Calculated properties

Crystal	Symmetry	Method	n∞	ion-clamped dielectric constant	Refractive index at a wavelength of 589 nm	Long-wavelength Δn	Birefringence (λ = 589 nm)	Direct absorption edge (α = 1 μm⁻¹) [eV]
La2NiGaO6	P21/c	r2SCAN+U shifted to the HSE06 gap	2.42	5.85	3.03	0.289	0.422	2.15